First-principles data

Task: estimate the transition-state theory on r²SCAN+rVV10 result for the reaction [O]* + Mo(CO)6 → [O]Mo(CO)5* + CO at a full inhibitor layer of CF3COOH (bound by CF3COOH → C2OF3* + O* + ½ H2; 3.9 per nm²), less one molecule per cell, on bare (110) face of molybdenum (1.54 nm² supercell, gas pressure 10 Pa) (remark: not checked against measurements; with estimated vibrations).
Answer: Arrhenius activation energy of desorption of the gaseous product (250 °C) 0.75 eV, log10 of the prefactor of desorption of the gaseous product in s⁻¹ (250 °C) 19.0 and log10 of the rate constant of desorption of the gaseous product in s⁻¹ (250 °C) 11.8

Task: estimate the r²SCAN + defect scattering theory result for Ag on Ti's site in TiSi2 (Fddd) (with a the shortest axis and c the longest) (remark: not checked against measurements).
Answer: residual resistivity in the dilute limit (averaged over directions) 41.3 μΩ cm per at.%, residual resistivity in the dilute limit (along a) 38.4 μΩ cm per at.%, residual resistivity in the dilute limit (along b) 42.1 μΩ cm per at.% and residual resistivity in the dilute limit (along c) 43.3 μΩ cm per at.%

Task: estimate the transition-state theory on optB88-vdW//r²SCAN+rVV10 result for tetrakis(dimethylamido)hafnium adsorbed on a full inhibitor layer of isopropanol (bound by iPrOH → C3H7O* + ½ H2; 4.0 per nm²), less one molecule per cell, on bare W(110) (1.48 nm² cell, gas at 10 Pa) (remark: not checked against measurements; with estimated vibrations).
Answer: log10 of the equilibrium fractional coverage by the intact molecule, ignoring reactions (250 °C) -7.7

Task: estimate the HSE06 result for near-interfacial V_O defect with one N atom added, a-HfO₂ on a-In₂O₃ (a-In₂O₃ side of interface 1, d = 1.3 Å) (remark: one site in one model; one charge is only metastable; the glass itself may hold the carrier; includes a wider rearrangement of the stack; this method missed its lab check).
Answer: transition level above valence band of amorphous In2O3 (+2/+1) 2.08 eV and transition level above valence band of amorphous In2O3 (+1/0) 2.74 eV

Q: What does harmonic transition-state theory on RPBE//rev-vdW-DF2 give for the reaction Al(CH3CH(CH2)CH3)3* → Al(CH3CH(CH2)CH3)2* + CH3CH(CH2)CH3* on Al-terminated γ-TiAl(110)?
A: The log10 of the backward rate constant in s⁻¹ (300 °C, per site at unit coverages) is 5.9 and the log10 of the reaction probability per collision from the gas (300 °C) is -12.2.

Q: What does PBE0-D3(BJ) give for the gas-phase reaction AlH2Ph → AlH2 + Ph?
A: The Al-C distance to the leaving ligand in the reactant is 1.939 Å, the total Wiberg-Mayer bond order to the leaving ligand is 0.85, the relaxed force constant of the bond that breaks is 249 N/m, the Bader charge on the leaving ligand in the reactant is -0.76 e and the electronic dissociation energy to unrelaxed fragments is 401 kJ/mol.

Q: What does r²SCAN-D4//ωB97X-D3(BJ) give for the gas-phase negative-ion formation process RuI + e⁻ → I⁻ + Ru (remark: not checked against measurements; an atom's spin-orbit lowering may be too small)?
A: The thermochemical threshold energy at 0 K is -0.35 eV.

Q: What does r2SCAN give for a Fe_Mg center in tetragonal magnesium fluoride (remark: this charge state isn't settled)?
A: The Bader charge of the Fe atom (defect charge +2) is 2.22 e.